First-principles data

According to HSE06 hybrid DFT, Y2B (space group R-3m) has a min. optical phonon freq. at Γ (imag. as negative) of 129.5 1/cm.
At the SevenNet-0 (machine-learned potential) level, Sr₃La₂O₆ (space group I4/mmm) shows a min. optical phonon freq. at Γ (imag. as negative) of -147.9 1/cm.
According to DFT (PBEsol), MgHgSn2As3P (space group P1) has a min. optical phonon freq. at Γ (imag. as negative) of 36.71 1/cm.
According to DFT (PBEsol), Zr₂PtNiGe₂ (space group R3m) has a min. optical phonon freq. at Γ (imag. as negative) of 102.5 1/cm.
At the HSE06 hybrid DFT level, In2Al3AsSb4 (space group R3m) shows a min. optical phonon freq. at Γ (imag. as negative) of 30.82 1/cm.
According to DFT (PBEsol), delafossite PdCoO₂ (space group R3̄m) (+1.5% uniaxial strain along [1-100], other dimensions held) has a min. optical phonon freq. at Γ (imag. as negative) of 160.3 1/cm.
According to PET-MAD-S 1.6 (machine-learned potential), SrAgF₄ (space group I4/mcm) has a min. optical phonon freq. at Γ (imag. as negative) of 89.30 1/cm.
At the r2SCAN meta-GGA level, CoB (space group Pnma) (+0.8% biaxial strain in the (001) plane) shows a min. optical phonon freq. at Γ (imag. as negative) of 193.5 1/cm.
According to r2SCAN+D3(BJ), GaBrCl₂ (space group P1) (on the lattice of InBrCl2) has a min. optical phonon freq. at Γ (imag. as negative) of 60.55 1/cm.
At the r2SCAN meta-GGA level, RbAu₃Te₂ (space group P3̄m1) shows a min. optical phonon freq. at Γ (imag. as negative) of 14.51 1/cm, a mean clamped-ion dielectric constant of 6.272, a n∞ (orientational average) of 2.505 and a signed birefringence (nε − nω) of -0.211.
At the r2SCAN+D3(BJ) level, 2H-tantalum diselenide (+1.12% shear strain between [1-100] and [0001]) shows a min. optical phonon freq. at Γ (imag. as negative) of 17.55 1/cm.
At the HSEsol level, Na₂TlPO₄ (space group I4̄2m) shows a min. optical phonon freq. at Γ (imag. as negative) of -37.73 1/cm.
According to r2SCAN meta-GGA, CaNi₄O₈ (space group R3̄m) (+1.5% biaxial strain in the (0001) plane, other dimensions held) has a min. optical phonon freq. at Γ (imag. as negative) of 142.5 1/cm.
According to rVV10, Br (space group Fmmm) (at 2 GPa) has a min. optical phonon freq. at Γ (imag. as negative) of 45.86 1/cm.
According to HSE06+D3(BJ), AsOBr (space group P4/nmm) has a min. optical phonon freq. at Γ (imag. as negative) of -181.0 1/cm.
According to r2SCAN meta-GGA, SiC (silicon carbide) (space group I2₁2₁2₁) (at 5 GPa) has a min. optical phonon freq. at Γ (imag. as negative) of 250.4 1/cm.